Relaxed structures from a DFT study of Ir on Al's site in Al7BN8 (Cm)

They can include metastable forms and reference structures, such as a clean host or a free molecule. Learned potentials proposed many of the starting structures, and made any amorphous part.

A periodic cell (Al41B6IrN48, charge -3, atomic moments summing to 0.9 μB), relaxed in r2SCAN with forces of up to 0.21 eV/Å left:
96
Lattice="9.7657 0 0.0055 4.8829 -9.1373 0.0027 -0.0177 0 -10.5579" pbc="T T T"
Al 9.94 -9.135 -10.519
Al 9.732 -6.182 -10.458
Al 5.026 -6.11 -10.527
Al 4.86 -3.06 -10.539
N 7.998 -3.092 -10.506
Al 9.869 -3.083 -10.515
N 10.634 -7.662 -9.65
N 5.004 -7.692 -9.628
Al 12.532 -7.608 -9.646
Al 7.397 -4.661 -9.569
Al 2.473 -4.608 -9.645
N 10.369 -4.608 -9.616
N 5.485 -4.545 -9.628
N 5.499 -1.578 -9.622
Al 7.367 -1.588 -9.645
N 10.386 -1.527 -9.631
Al 2.508 -1.44 -9.648
Ir 7.684 -7.155 -9.333
Al 9.819 -7.594 -7.946
Al 4.953 -4.579 -7.857
Al 9.786 -4.571 -7.855
Al 4.942 -1.505 -7.855
Al 9.83 -1.535 -7.856
Al 4.973 -7.604 -7.831
N 3.033 -4.704 -7.793
N 7.92 -1.577 -7.802
N 3.031 -1.46 -7.786
N 12.803 -7.452 -7.686
N 7.899 -4.263 -7.705
N 7.938 -7.944 -7.492
Al 7.4 -6.057 -7.12
N 10.409 -9.128 -6.994
Al 12.242 -9.1 -6.967
N 5.538 -6.074 -6.971
N 10.578 -6.087 -7.006
B 12.209 -6.124 -6.991
Al 2.483 -3.078 -6.985
N 10.41 -3.054 -6.981
N 5.677 -3.022 -6.996
B 7.34 -3.006 -6.98
N 0.801 -0.034 -6.98
B 2.44 -0.066 -6.919
N 7.847 -3.007 -5.379
Al 4.868 -6.096 -5.275
N 7.99 -6.081 -5.305
Al 9.861 -6.106 -5.275
N 12.737 -6.093 -5.349
Al 9.742 -3.059 -5.27
Al 4.981 -3.043 -5.255
N 2.956 -0.079 -5.32
Al 4.851 -0.003 -5.289
N 3.106 -3.068 -5.246
Al 0.099 -0.02 -5.245
N 7.991 -0.007 -5.227
N 5.485 -7.602 -4.367
Al 7.371 -7.595 -4.413
N 10.364 -7.645 -4.36
Al 2.471 -4.555 -4.354
N 5.475 -4.588 -4.362
Al 7.356 -4.589 -4.425
N 10.36 -4.561 -4.35
Al 12.244 -7.646 -4.345
Al 2.47 -1.594 -4.324
N 10.356 -1.57 -4.338
N 5.471 -1.502 -4.345
Al 7.351 -1.495 -4.345
Al 4.953 -7.637 -2.58
Al 9.826 -7.618 -2.574
N 7.916 -7.512 -2.594
N 7.9 -4.664 -2.622
Al 4.934 -4.568 -2.579
Al 9.81 -4.614 -2.561
Al 4.933 -1.547 -2.559
Al 9.831 -1.535 -2.561
N 12.809 -7.748 -2.521
N 3.023 -4.452 -2.528
N 3.02 -1.682 -2.51
N 7.917 -1.439 -2.524
N 5.685 -6.098 -1.772
B 7.33 -6.06 -1.805
N 5.715 -0.024 -1.758
Al 7.404 -9.113 -1.67
N 10.412 -6.119 -1.696
Al 12.247 -6.105 -1.691
N 5.535 -3.063 -1.708
Al 7.383 -3.089 -1.681
N 10.572 -3.069 -1.722
B 2.452 -3.049 -1.696
B 7.337 -0.061 -1.704
N 0.674 -0.016 -1.732
N 7.891 -5.928 -0.422
N 7.876 -0.108 -0.199
N 2.978 -3.051 -0.117
N 12.914 -6.027 -0.015
N 3.236 -0.058 -0.026
Al 9.761 -0.059 -0.015

A periodic cell (Al41B6IrN48, charge -4), relaxed in r2SCAN with forces of up to 0.23 eV/Å left:
96
Lattice="9.7657 0 0.0055 4.8829 -9.1373 0.0027 -0.0177 0 -10.5579" pbc="T T T"
Al 9.924 -9.124 -10.543
Al 9.692 -6.181 -10.498
Al 5.031 -6.12 -10.514
N 8.01 -3.066 -10.539
N 10.625 -7.658 -9.682
Al 12.517 -7.606 -9.671
Al 2.477 -4.609 -9.673
N 10.376 -4.608 -9.659
N 5.47 -4.532 -9.661
N 5.503 -1.566 -9.652
Al 7.371 -1.572 -9.68
N 10.395 -1.531 -9.659
Al 2.513 -1.447 -9.658
N 5.018 -7.71 -9.646
Al 7.386 -4.678 -9.629
Ir 7.664 -7.116 -9.391
Al 9.762 -7.597 -7.99
Al 4.992 -7.6 -7.854
Al 4.961 -4.57 -7.885
Al 9.773 -4.577 -7.901
Al 4.943 -1.497 -7.884
N 7.927 -1.55 -7.854
Al 9.832 -1.534 -7.887
N 3.037 -4.702 -7.824
N 7.894 -4.248 -7.756
N 3.035 -1.456 -7.808
N 12.812 -7.444 -7.721
N 7.939 -7.909 -7.453
Al 7.399 -6.082 -7.176
N 10.414 -9.123 -7.023
Al 12.243 -9.089 -7.004
N 5.534 -6.065 -6.994
N 10.579 -6.092 -7.045
B 12.211 -6.125 -7.029
Al 2.487 -3.077 -7.015
N 10.415 -3.056 -7.02
N 5.673 -3.013 -7.034
B 7.357 -2.985 -7.029
N 0.803 -0.034 -7.003
B 2.448 -0.028 -6.942
N 7.85 -2.959 -5.495
N 12.758 -6.101 -5.382
Al 9.735 -9.136 -5.317
N 12.874 -9.128 -5.257
Al 4.885 -6.092 -5.3
N 7.996 -6.051 -5.31
Al 9.867 -6.092 -5.311
N 3.128 -3.061 -5.278
Al 9.743 -3.072 -5.303
Al 5 -3.038 -5.286
N 2.96 -0.071 -5.309
Al 0.099 -0.021 -5.276
Al 7.392 -4.51 -4.486
N 5.486 -7.606 -4.388
Al 7.368 -7.571 -4.437
N 10.345 -7.638 -4.38
Al 12.232 -7.636 -4.377
Al 2.519 -4.56 -4.387
N 5.499 -4.587 -4.385
N 10.436 -4.564 -4.419
Al 2.471 -1.601 -4.351
N 10.351 -1.575 -4.367
N 5.487 -1.498 -4.376
Al 7.368 -1.492 -4.375
N 8.089 -4.196 -2.869
Al 4.911 -7.685 -2.619
N 12.791 -7.721 -2.555
Al 9.824 -7.595 -2.586
N 7.877 -7.548 -2.565
Al 5.002 -4.587 -2.592
N 3.077 -4.464 -2.553
Al 9.841 -4.545 -2.635
Al 9.807 -1.561 -2.592
Al 4.956 -1.545 -2.591
N 3.046 -1.7 -2.545
N 7.899 -1.324 -2.538
N 5.688 -6.189 -1.774
N 0.667 -0.042 -1.763
N 5.697 -0.004 -1.784
N 10.411 -6.083 -1.747
Al 12.246 -6.085 -1.718
N 5.557 -3.059 -1.73
N 10.633 -3.051 -1.743
B 2.476 -3.043 -1.71
Al 7.413 -3.003 -1.726
Al 2.513 -0.061 -1.692
B 7.338 -0.033 -1.742
B 7.213 -6.452 -1.643
N 7.902 -5.835 -0.569
N 7.876 -0.084 -0.225
N 2.997 -3.052 -0.137
N 3.227 -0.085 -0.055
N 12.92 -6.032 -0.038
Al 9.895 -3.084 0.007
Al 4.888 -3.048 -0.01
Al 9.76 -0.067 -0.04

A periodic cell (Al41B6IrN48, charge +2), relaxed in r2SCAN with forces of up to 0.28 eV/Å left:
96
Lattice="9.7657 0 0.0055 4.8829 -9.1373 0.0027 -0.0177 0 -10.5579" pbc="T T T"
Al 4.861 -3.039 -10.553
N 12.901 -6.098 -10.526
N 8.013 -3.016 -10.537
Al 9.885 -3.038 -10.531
N 3.154 -0.093 -10.549
Ir 7.602 -7.55 -9.665
N 10.314 -7.577 -9.669
N 5.549 -7.618 -9.639
Al 12.255 -7.582 -9.649
Al 2.496 -4.606 -9.631
N 10.377 -4.581 -9.62
N 5.485 -4.534 -9.628
Al 7.345 -4.444 -9.611
Al 2.438 -1.544 -9.596
N 5.478 -1.548 -9.617
Al 7.367 -1.54 -9.631
N 10.35 -1.49 -9.608
N 8.064 -7.414 -7.865
Al 4.996 -7.622 -7.819
Al 9.951 -7.557 -7.842
N 12.823 -7.51 -7.814
N 3.044 -4.707 -7.792
Al 4.944 -4.573 -7.848
Al 9.829 -4.55 -7.845
N 7.909 -4.365 -7.788
N 7.893 -1.637 -7.788
Al 9.786 -1.568 -7.842
Al 4.951 -1.506 -7.836
N 2.998 -1.419 -7.734
N 10.407 -9.112 -7.002
Al 12.259 -9.136 -6.971
N 5.535 -6.087 -6.984
N 10.634 -6.055 -6.998
B 12.241 -6.061 -6.97
N 10.417 -3.051 -6.976
N 5.687 -3.036 -7.006
B 7.326 -3.012 -6.991
N 0.835 -0.066 -6.972
Al 7.351 -5.946 -6.949
Al 2.483 -3.115 -6.944
B 2.316 -0.386 -6.78
N 12.748 -6.097 -5.386
N 7.852 -3.038 -5.393
N 2.951 -0.069 -5.406
Al 4.872 -6.095 -5.262
N 8.021 -6.092 -5.258
Al 9.901 -6.087 -5.252
Al 9.748 -3.048 -5.261
Al 4.874 -0.013 -5.284
N 3.129 -3.067 -5.233
Al 5.007 -3.053 -5.247
Al 0.091 -0.013 -5.213
N 7.999 -0.002 -5.25
N 5.496 -7.598 -4.357
Al 7.365 -7.589 -4.389
N 10.355 -7.649 -4.367
Al 12.242 -7.649 -4.365
N 5.498 -4.599 -4.354
Al 7.374 -4.589 -4.367
N 10.377 -4.543 -4.353
N 5.483 -1.5 -4.359
Al 7.363 -1.492 -4.361
Al 2.49 -4.553 -4.348
Al 2.48 -1.611 -4.313
N 10.372 -1.557 -4.33
Al 4.949 -7.622 -2.583
Al 9.838 -7.599 -2.589
Al 9.844 -4.571 -2.585
Al 4.95 -4.541 -2.582
Al 4.962 -1.535 -2.581
Al 9.826 -1.516 -2.56
N 12.804 -7.744 -2.523
N 7.912 -7.486 -2.524
N 7.917 -4.685 -2.532
N 3.039 -4.435 -2.505
N 3.043 -1.656 -2.492
N 7.917 -1.384 -2.515
N 10.597 -9.132 -1.755
B 12.233 -9.129 -1.751
N 5.709 -6.081 -1.753
B 7.312 -6.047 -1.812
Al 2.479 -0.007 -1.751
N 5.538 -9.132 -1.708
N 10.446 -6.087 -1.74
Al 12.284 -6.093 -1.707
B 2.45 -3.058 -1.7
N 5.543 -3.039 -1.706
Al 7.379 -3.031 -1.701
N 10.59 -3.045 -1.722
N 7.911 -5.945 -0.228
N 12.747 -9.125 -0.105
N 2.981 -3.048 -0.094
Al 5.028 -6.057 0.003
Al 9.832 -6.032 -0.037
Al 5.096 -0.031 -0.009
Al 9.769 -0.012 0.002

A periodic cell (Al41B6IrN48, charge +2, atomic moments summing to 1.7 μB), relaxed in r2SCAN with forces of up to 0.30 eV/Å left:
96
Lattice="9.7657 0 0.0055 4.8829 -9.1373 0.0027 -0.0177 0 -10.5579" pbc="T T T"
Al 0.002 -0.005 -10.556
Al 5.022 -6.068 -10.549
N 12.902 -6.104 -10.524
N 8.015 -3.028 -10.537
Al 9.889 -3.035 -10.536
N 5.58 -7.616 -9.604
N 10.273 -7.578 -9.642
Al 12.247 -7.582 -9.64
Al 2.493 -4.603 -9.64
N 10.368 -4.587 -9.627
N 5.497 -4.54 -9.633
Al 7.36 -4.48 -9.629
Al 2.457 -1.507 -9.626
N 5.473 -1.546 -9.622
Al 7.366 -1.546 -9.636
N 10.362 -1.488 -9.616
Ir 7.643 -7.556 -9.535
Al 4.944 -4.574 -7.854
Al 9.795 -1.563 -7.85
Al 4.985 -7.616 -7.803
Al 9.951 -7.568 -7.805
N 12.815 -7.513 -7.811
N 3.038 -4.707 -7.798
Al 9.832 -4.544 -7.848
N 7.914 -4.371 -7.795
N 7.897 -1.64 -7.794
Al 4.949 -1.507 -7.84
N 8.015 -7.473 -7.732
N 3.001 -1.407 -7.749
N 10.411 -9.122 -6.993
N 5.537 -6.082 -6.978
N 10.621 -6.051 -6.994
B 12.238 -6.053 -6.966
Al 2.485 -3.104 -6.956
N 5.689 -3.038 -7.013
B 7.329 -3.014 -6.998
N 10.418 -3.046 -6.982
N 0.833 -0.062 -6.973
Al 7.379 -0.008 -6.972
Al 7.353 -5.921 -6.916
B 2.322 -0.368 -6.789
N 12.744 -6.093 -5.394
N 7.852 -3.036 -5.398
N 2.949 -0.067 -5.407
Al 4.87 -6.089 -5.258
Al 5.006 -3.051 -5.251
Al 9.749 -3.048 -5.263
Al 4.872 -0.016 -5.277
N 8 -0.002 -5.25
N 8.017 -6.072 -5.233
Al 9.892 -6.078 -5.241
N 3.13 -3.062 -5.245
Al 0.092 -0.012 -5.213
N 5.491 -7.595 -4.363
Al 7.361 -7.585 -4.396
N 10.359 -7.645 -4.376
Al 12.243 -7.648 -4.369
N 5.493 -4.593 -4.352
Al 7.37 -4.578 -4.352
Al 2.492 -4.546 -4.353
N 10.382 -4.538 -4.351
N 5.484 -1.501 -4.358
Al 7.363 -1.492 -4.36
Al 2.476 -1.61 -4.321
N 10.368 -1.556 -4.334
Al 4.945 -7.622 -2.588
Al 9.837 -7.601 -2.599
N 7.915 -7.489 -2.556
Al 9.845 -4.568 -2.585
Al 4.95 -4.544 -2.579
Al 4.958 -1.537 -2.582
Al 9.825 -1.513 -2.561
N 12.801 -7.744 -2.528
N 7.92 -4.683 -2.529
N 3.039 -4.436 -2.508
N 3.039 -1.658 -2.507
N 7.917 -1.385 -2.515
Al 7.357 -9.131 -1.769
N 10.605 -9.13 -1.757
B 12.229 -9.129 -1.752
N 5.701 -6.089 -1.755
B 7.322 -6.077 -1.811
N 5.532 -9.127 -1.711
N 10.447 -6.091 -1.742
Al 12.288 -6.095 -1.71
B 2.452 -3.05 -1.715
N 5.544 -3.04 -1.708
Al 7.381 -3.035 -1.703
N 10.592 -3.042 -1.725
N 7.898 -6.032 -0.289
N 12.751 -9.118 -0.097
N 2.983 -3.042 -0.098
N 3.177 -0.05 -0.063
Al 9.824 -6.039 -0.046
Al 4.883 -3.043 0.001
Al 5.081 -0.032 -0.019

A periodic cell (Al41B6IrN48, charge -2), relaxed in r2SCAN with forces of up to 0.16 eV/Å left:
96
Lattice="9.7657 0 0.0055 4.8829 -9.1373 0.0027 -0.0177 0 -10.5579" pbc="T T T"
Al 4.926 -9.102 -10.547
Al 4.992 -6.093 -10.535
N 8.004 -3.05 -10.539
Al 7.378 -4.668 -9.65
Al 2.477 -4.605 -9.667
N 10.361 -4.594 -9.667
N 5.472 -4.543 -9.666
Al 7.39 -1.55 -9.665
N 5.542 -7.586 -9.632
N 10.221 -7.568 -9.649
Al 12.195 -7.573 -9.644
Al 2.489 -1.483 -9.647
N 5.513 -1.54 -9.65
N 10.373 -1.496 -9.647
Ir 7.69 -7.303 -9.48
Al 4.995 -7.61 -7.873
Al 4.962 -4.584 -7.883
Al 9.79 -4.564 -7.891
Al 4.947 -1.523 -7.879
Al 9.832 -1.545 -7.873
Al 9.789 -7.653 -7.801
N 12.794 -7.495 -7.821
N 3.03 -4.724 -7.822
N 7.901 -4.313 -7.787
N 7.928 -1.601 -7.841
N 3.039 -1.459 -7.803
N 7.947 -7.924 -7.484
Al 7.398 -6.11 -7.17
N 5.539 -6.09 -7.013
N 10.581 -6.1 -7.039
B 12.219 -6.098 -7.023
Al 2.496 -3.082 -7.004
N 10.424 -3.062 -7.018
N 5.682 -3.037 -7.042
B 7.364 -3.01 -7.039
N 0.804 -0.035 -7.009
N 5.558 -0.029 -6.992
Al 7.39 -0.003 -6.998
B 2.459 -0.056 -6.936
N 7.855 -2.98 -5.51
N 12.765 -6.118 -5.427
N 12.888 -9.136 -5.258
Al 4.901 -6.1 -5.309
N 8 -6.063 -5.321
Al 9.87 -6.085 -5.289
N 3.144 -3.066 -5.28
Al 9.746 -3.072 -5.301
Al 5.016 -3.046 -5.286
N 2.965 -0.079 -5.321
Al 0.112 -0.026 -5.272
Al 4.862 -0.03 -5.282
Al 7.398 -4.518 -4.487
N 5.488 -7.608 -4.389
Al 7.368 -7.576 -4.438
N 10.348 -7.645 -4.382
Al 12.235 -7.646 -4.392
Al 2.54 -4.567 -4.399
N 5.506 -4.598 -4.389
N 10.457 -4.56 -4.431
Al 2.47 -1.614 -4.354
N 10.348 -1.577 -4.357
N 5.508 -1.513 -4.359
Al 7.39 -1.506 -4.363
N 8.101 -4.161 -2.874
Al 9.86 -4.499 -2.669
Al 4.91 -7.678 -2.628
N 12.783 -7.717 -2.553
Al 9.818 -7.588 -2.599
N 7.875 -7.543 -2.562
Al 5.013 -4.574 -2.601
N 3.049 -1.705 -2.551
Al 4.962 -1.542 -2.585
Al 9.803 -1.541 -2.578
N 3.09 -4.471 -2.549
N 7.897 -1.284 -2.497
N 10.583 -9.112 -1.753
B 12.222 -9.109 -1.756
N 5.68 -6.181 -1.773
N 10.427 -6.056 -1.794
Al 12.265 -6.079 -1.733
N 5.558 -3.052 -1.722
B 2.478 -3.037 -1.714
Al 7.409 -2.976 -1.726
N 10.642 -3.035 -1.734
Al 2.485 -0.075 -1.728
N 0.644 -0.02 -1.743
B 7.199 -6.457 -1.65
N 7.886 -5.854 -0.548
N 12.762 -9.094 -0.108
Al 9.707 -6.029 -0.099
N 3 -3.074 -0.126
N 3.169 -0.152 -0.089
N 12.879 -6.106 0.007
Al 4.897 -3.041 -0.005
Al 9.889 -3.04 0.005
Al 4.97 -0.029 -0.012

A periodic cell (Al41B6IrN48, charge -2, atomic moments summing to 1.5 μB), relaxed in r2SCAN with forces of up to 0.37 eV/Å left:
96
Lattice="9.7657 0 0.0055 4.8829 -9.1373 0.0027 -0.0177 0 -10.5579" pbc="T T T"
Al 4.98 -6.106 -10.547
N 5.31 -7.647 -9.655
N 10.436 -7.607 -9.669
Al 12.31 -7.582 -9.661
Al 2.464 -4.598 -9.673
N 5.476 -4.551 -9.675
Al 7.372 -4.621 -9.706
N 10.347 -4.609 -9.67
N 5.499 -1.552 -9.657
Al 7.376 -1.555 -9.675
N 10.383 -1.503 -9.653
Al 2.497 -1.436 -9.638
Ir 7.562 -7.299 -9.423
Al 4.974 -7.62 -7.87
Al 9.808 -7.644 -7.89
Al 4.953 -4.59 -7.894
Al 9.809 -4.567 -7.893
N 7.923 -1.617 -7.85
Al 4.949 -1.52 -7.881
Al 9.835 -1.538 -7.879
N 12.799 -7.488 -7.791
N 3.027 -4.714 -7.827
N 7.905 -4.377 -7.816
N 3.039 -1.432 -7.794
N 7.947 -7.893 -7.482
N 5.687 -3.047 -7.053
B 7.356 -3.031 -7.056
N 5.535 -6.091 -7.01
Al 7.385 -6.091 -7.046
N 10.574 -6.103 -7.047
B 12.216 -6.112 -7.029
Al 2.497 -3.072 -7.004
N 10.424 -3.057 -7.022
N 0.81 -0.03 -7.002
N 5.549 -0.019 -7.007
Al 7.383 -0.001 -7.004
B 2.451 -0.046 -6.913
N 7.856 -3.002 -5.526
N 12.756 -6.114 -5.422
Al 4.884 -6.105 -5.303
N 8.009 -6.067 -5.274
Al 9.888 -6.093 -5.29
N 3.143 -3.058 -5.277
Al 9.751 -3.074 -5.301
Al 5.016 -3.05 -5.292
N 2.97 -0.062 -5.314
Al 0.11 -0.026 -5.269
Al 4.869 -0.022 -5.294
N 8.004 -0.005 -5.267
Al 7.394 -4.514 -4.466
N 5.485 -7.607 -4.382
Al 7.364 -7.581 -4.404
N 10.354 -7.647 -4.381
Al 12.24 -7.65 -4.39
Al 2.537 -4.562 -4.397
N 5.504 -4.601 -4.392
N 10.455 -4.563 -4.427
N 10.355 -1.578 -4.361
N 5.507 -1.517 -4.372
Al 7.389 -1.514 -4.38
Al 2.476 -1.602 -4.347
N 8.104 -4.165 -2.864
Al 9.861 -4.511 -2.656
Al 4.907 -7.676 -2.617
N 12.782 -7.717 -2.552
Al 9.823 -7.59 -2.598
Al 5.008 -4.573 -2.601
Al 4.965 -1.539 -2.594
Al 9.807 -1.545 -2.585
N 7.88 -7.535 -2.548
N 3.083 -4.459 -2.549
N 3.052 -1.682 -2.53
N 7.9 -1.288 -2.523
N 10.583 -9.123 -1.77
B 12.221 -9.121 -1.759
N 5.685 -6.173 -1.773
N 10.414 -6.064 -1.777
Al 12.253 -6.074 -1.732
N 5.56 -3.05 -1.729
B 2.479 -3.027 -1.712
Al 7.41 -2.965 -1.743
N 10.647 -3.036 -1.741
N 0.657 -0.026 -1.749
Al 2.496 -0.048 -1.706
B 7.2 -6.451 -1.631
N 7.896 -5.87 -0.517
N 7.869 -0.004 -0.154
N 2.997 -3.036 -0.119
Al 9.922 -9.135 -0.001
Al 9.718 -6.119 -0.039
N 12.886 -6.068 -0.013
Al 9.902 -3.052 -0.001
Al 4.891 -3.045 -0.014
N 8.029 -3.039 0
N 3.196 -0.027 -0.041
Al 9.771 -0.011 -0.018

A periodic cell (Al41B6IrN48, charge -3, atomic moments summing to 0.9 μB), relaxed in r2SCAN with forces of up to 0.17 eV/Å left:
96
Lattice="9.7657 0 0.0055 4.8829 -9.1373 0.0027 -0.0177 0 -10.5579" pbc="T T T"
Al 9.933 -9.129 -10.551
Al 9.702 -6.183 -10.509
Al 4.994 -6.114 -10.535
N 8.006 -3.079 -10.544
N 5.084 -7.69 -9.66
N 10.61 -7.652 -9.689
Al 12.484 -7.605 -9.677
Al 2.467 -4.603 -9.675
N 5.483 -4.551 -9.667
N 10.361 -4.614 -9.66
N 5.499 -1.567 -9.655
Al 7.372 -1.577 -9.683
N 10.391 -1.525 -9.661
Al 2.507 -1.433 -9.66
Al 7.39 -4.68 -9.642
Ir 7.666 -7.208 -9.339
Al 9.821 -7.584 -7.972
Al 4.984 -7.599 -7.866
Al 4.959 -4.573 -7.89
Al 9.79 -4.568 -7.896
N 7.924 -1.564 -7.854
Al 4.947 -1.496 -7.884
Al 9.831 -1.531 -7.889
N 3.038 -4.697 -7.829
N 7.9 -4.273 -7.768
N 3.034 -1.435 -7.802
N 12.811 -7.449 -7.739
N 7.95 -7.919 -7.491
Al 7.402 -6.036 -7.114
N 10.415 -9.119 -7.023
Al 12.249 -9.097 -7.005
N 5.543 -6.068 -6.999
N 10.586 -6.084 -7.04
B 12.22 -6.117 -7.025
Al 2.49 -3.07 -7.012
N 5.677 -3.018 -7.041
B 7.354 -2.989 -7.033
N 10.417 -3.05 -7.023
N 0.806 -0.027 -7.006
B 2.439 -0.053 -6.935
N 7.85 -2.972 -5.497
N 12.756 -6.099 -5.394
N 12.875 -9.129 -5.261
Al 4.883 -6.092 -5.301
N 7.998 -6.059 -5.305
Al 9.876 -6.09 -5.302
N 3.13 -3.057 -5.279
Al 9.745 -3.068 -5.305
Al 5.002 -3.039 -5.289
N 2.954 -0.066 -5.325
Al 0.098 -0.019 -5.276
Al 4.853 0 -5.316
Al 7.391 -4.514 -4.47
N 5.484 -7.603 -4.391
Al 7.363 -7.575 -4.425
N 10.345 -7.638 -4.38
Al 12.233 -7.637 -4.38
Al 2.519 -4.556 -4.389
N 5.499 -4.588 -4.389
N 10.433 -4.559 -4.418
Al 2.472 -1.598 -4.351
N 10.352 -1.573 -4.369
N 5.489 -1.498 -4.38
Al 7.37 -1.493 -4.378
N 8.075 -4.233 -2.84
Al 4.909 -7.681 -2.622
N 12.788 -7.719 -2.553
Al 9.823 -7.594 -2.588
N 7.875 -7.54 -2.563
Al 5 -4.582 -2.598
N 3.074 -4.459 -2.552
Al 9.843 -4.539 -2.636
Al 9.81 -1.554 -2.593
Al 4.958 -1.545 -2.595
N 3.047 -1.69 -2.541
N 7.901 -1.325 -2.538
N 5.688 -6.182 -1.776
N 0.665 -0.036 -1.764
N 5.698 -0.002 -1.785
N 10.399 -6.078 -1.744
Al 12.237 -6.08 -1.726
N 5.555 -3.058 -1.731
B 2.474 -3.037 -1.715
Al 7.409 -2.999 -1.732
N 10.633 -3.047 -1.743
Al 2.508 -0.055 -1.698
B 7.339 -0.027 -1.748
B 7.205 -6.453 -1.644
N 7.881 -5.922 -0.501
N 7.876 -0.075 -0.215
N 2.997 -3.042 -0.131
N 12.902 -6.034 -0.039
Al 4.892 -3.055 -0.011
Al 9.894 -3.079 0.003
Al 9.762 -0.055 -0.04
N 3.222 -0.041 -0.05

A periodic cell (Al41B6IrN48, charge -2), relaxed in r2SCAN with forces of up to 0.16 eV/Å left:
96
Lattice="9.7657 0 0.0055 4.8829 -9.1373 0.0027 -0.0177 0 -10.5579" pbc="T T T"
Al 4.947 -9.098 -10.531
Al 5.052 -6.084 -10.548
N 12.895 -6.114 -10.532
N 8.004 -3.062 -10.51
Al 4.877 -3.044 -10.545
Al 9.871 -3.047 -10.523
Al 4.964 -0.029 -10.547
N 5.557 -7.582 -9.616
N 10.247 -7.577 -9.618
Al 12.215 -7.576 -9.626
Al 7.393 -4.676 -9.604
Al 2.494 -4.616 -9.649
N 10.379 -4.595 -9.636
N 5.483 -4.535 -9.639
Al 7.394 -1.563 -9.636
Al 2.496 -1.479 -9.639
N 5.518 -1.546 -9.629
N 10.376 -1.498 -9.628
Ir 7.714 -7.288 -9.44
Al 5.009 -7.615 -7.857
Al 4.969 -4.594 -7.862
Al 9.795 -4.577 -7.864
Al 4.955 -1.531 -7.857
Al 9.789 -7.663 -7.776
N 12.804 -7.503 -7.797
N 3.037 -4.731 -7.798
N 7.935 -1.619 -7.8
Al 9.841 -1.551 -7.849
N 3.049 -1.482 -7.794
N 7.906 -4.313 -7.736
N 7.957 -7.955 -7.444
Al 7.406 -6.134 -7.158
N 5.544 -6.097 -6.991
N 10.589 -6.106 -7.013
B 12.223 -6.107 -7.007
Al 2.499 -3.091 -6.987
N 10.426 -3.071 -6.99
N 5.694 -3.045 -7.007
B 7.356 -3.033 -7
N 0.808 -0.045 -6.988
N 5.569 -0.039 -6.971
Al 7.399 -0.009 -6.974
B 2.468 -0.071 -6.905
N 12.755 -6.113 -5.393
N 7.864 -3.013 -5.394
Al 4.893 -6.104 -5.291
N 8.004 -6.082 -5.321
Al 9.867 -6.101 -5.271
N 3.127 -3.078 -5.254
Al 9.755 -3.063 -5.279
Al 5.002 -3.046 -5.263
N 2.973 -0.1 -5.307
Al 4.868 -0.03 -5.265
Al 0.124 -0.026 -5.248
N 8.016 -0.009 -5.237
Al 7.368 -4.59 -4.452
N 10.38 -7.651 -4.371
Al 12.257 -7.653 -4.365
N 5.502 -7.605 -4.378
Al 7.389 -7.595 -4.429
Al 2.5 -4.568 -4.371
N 5.486 -4.594 -4.379
N 10.392 -4.561 -4.371
Al 2.477 -1.614 -4.327
N 10.361 -1.576 -4.335
N 5.5 -1.514 -4.335
Al 7.379 -1.497 -4.342
N 7.919 -4.634 -2.653
Al 4.968 -7.626 -2.6
Al 9.833 -7.608 -2.592
N 7.928 -7.5 -2.603
Al 4.955 -4.551 -2.598
Al 9.831 -4.582 -2.601
Al 4.948 -1.539 -2.559
Al 9.837 -1.516 -2.554
N 12.818 -7.747 -2.528
N 3.046 -4.46 -2.531
N 3.031 -1.69 -2.521
N 7.926 -1.395 -2.494
N 5.684 -6.082 -1.792
B 7.348 -6.029 -1.837
N 5.546 -9.13 -1.722
Al 7.393 -9.118 -1.712
N 10.61 -9.132 -1.732
N 10.453 -6.097 -1.746
Al 12.288 -6.102 -1.705
N 5.549 -3.051 -1.711
Al 7.394 -3.071 -1.686
N 10.585 -3.056 -1.726
B 2.463 -3.047 -1.705
B 7.356 -0.001 -1.715
N 7.901 -5.867 -0.467
N 12.775 -9.113 -0.097
Al 9.716 -6.039 -0.053
N 2.99 -3.079 -0.121
N 3.181 -0.14 -0.071
